## amorphous Ga-Zn oxide (Ga:Zn = 1:5), Zn atom (bonded to 4 O at 1.89 to 2.13 Å) (the lower in coupling of 2 such), defect-free, quenched sample 1
r²SCAN results
remark: such values missed their lab check; a learned potential made the glass
C_Q(⁶⁷Zn): 27.8 MHz
quadrupole asymmetry parameter η: 0.76

## a-InGaZnO (In:Ga:Zn = 2:2:1), Zn atom (bonded to 3 O at 1.85 to 2.03 Å), defect-free, quenched sample 3
LAK on r²SCAN geometries results
remark: such values missed their lab check; a learned potential made the glass
C_Q(⁶⁷Zn): 47.2 MHz

## a-InGaZnO (In:Ga:Zn = 1:3:6), Zn atom (bonded to 4 O; to 5 O without the defect; 2.87 Å from the defect) at interstitial H (charge -1; as H on metal; nearest metals Zn at 1.7 Å, Zn at 1.7 Å, Zn at 2.9 Å, Ga at 3.0 Å and Zn at 3.3 Å)
LAK on r²SCAN geometries results
remark: such values missed their lab check; a learned potential made the glass; usually not the lowest form at this charge; includes a lasting rearrangement of the glass; the sign means little, as η is near 1
C_Q(⁶⁷Zn): -22.3 MHz

## indium zinc oxide (amorphous, 1 In per 5 Zn), Zn atom (bonded to 4 O; 3.95 Å from the defect) at an O vacancy holding one H (charge +1; as H on metal; the missing O was bonded to 4 Zn; nearest metals Zn at 2.0 Å, Zn at 2.1 Å, Zn at 2.2 Å, Zn at 2.6 Å and Zn at 3.6 Å)
r²SCAN results
remark: such values missed their lab check; a learned potential made the glass; includes a lasting rearrangement of the glass
C_Q(⁶⁷Zn): -21.1 MHz
quadrupole asymmetry parameter η: 0.84

## a-InGaZnO (In:Ga:Zn = 1:3:2), Zn atom (bonded to 4 O and 1 H; to 5 O without the defect; 2.07 Å from the defect) at an O vacancy holding one H (charge +1; as H on metal; the missing O was bonded to 1 Ga and 3 Zn; nearest metals Ga at 1.7 Å, Zn at 2.1 Å, Zn at 2.1 Å, Zn at 2.3 Å and Ga at 3.0 Å)
LAK on r²SCAN geometries results
remark: such values missed their lab check; a learned potential made the glass; the sign means little, as η is near 1
C_Q(⁶⁷Zn): 22.7 MHz

## a-InGaZnO (In:Ga:Zn = 3:1:2), Zn atom (bonded to 4 O at 1.91 to 2.12 Å), defect-free, quenched sample 7
HSE06 on r²SCAN geometries results
remark: such values missed their lab check; a learned potential made the glass
C_Q(⁶⁷Zn): 28.3 MHz

## low-density a-InGaZnO₄ (ρ = 5.53 g/cm³), Zn atom (bonded to 4 O at 1.84 to 2.12 Å), defect-free, quenched sample 3
HSE06 on r²SCAN geometries results
remark: such values missed their lab check; a learned potential made the glass
C_Q(⁶⁷Zn): -32.2 MHz

## a-InGaZnO (In:Ga:Zn = 2:1:3), Zn atom (bonded to 4 O; 2.45 Å from the defect) at interstitial H (charge +1; as a hydroxyl; nearest metals Zn at 2.3 Å, In at 2.3 Å, Zn at 2.4 Å, Ga at 2.7 Å and Zn at 3.0 Å)
HSE06 on r²SCAN geometries results
remark: such values missed their lab check; a learned potential made the glass
C_Q(⁶⁷Zn): 28.4 MHz

## a-InGaZnO (In:Ga:Zn = 3:1:1), Zn atom (bonded to 4 O; 3.79 Å from the defect) at interstitial H (charge -1; as H on metal; nearest metals In at 1.9 Å, In at 2.0 Å, In at 2.7 Å, Zn at 2.9 Å and In at 3.2 Å)
r²SCAN results
remark: such values missed their lab check; a learned potential made the glass; usually not the lowest form at this charge; includes a lasting rearrangement of the glass
C_Q(⁶⁷Zn): 21.6 MHz
quadrupole asymmetry parameter η: 0.15

## a-InGaZnO (In:Ga:Zn = 2:1:2), Zn atom (bonded to 5 O at 1.95 to 2.18 Å), defect-free, quenched sample 2
HSE06 on r²SCAN geometries results
remark: such values missed their lab check; a learned potential made the glass
C_Q(⁶⁷Zn): 6.8 MHz

## indium zinc oxide (amorphous, 1 In per 1 Zn), Zn atom (bonded to 4 O; 2.49 Å from the defect) at an O vacancy (charge +2; the missing O was bonded to 3 In and 1 Zn; nearest metals In at 2.1 Å, Zn at 2.5 Å, In at 2.6 Å, In at 2.6 Å and In at 3.5 Å)
r²SCAN results
remark: such values missed their lab check; a learned potential made the glass; includes a lasting rearrangement of the glass
C_Q(⁶⁷Zn): 38.1 MHz
quadrupole asymmetry parameter η: 0.71

## amorphous In-Ga-Zn oxide (In:Ga:Zn = 4:2:3), Zn atom (bonded to 4 O; 3.10 Å from the defect) at an O vacancy holding one H (charge +1; as H on metal; the missing O was bonded to 3 In; nearest metals In at 2.0 Å, In at 2.2 Å, In at 2.2 Å, Ga at 3.0 Å and Zn at 3.1 Å)
LAK on r²SCAN geometries results
remark: such values missed their lab check; a learned potential made the glass
C_Q(⁶⁷Zn): 21.6 MHz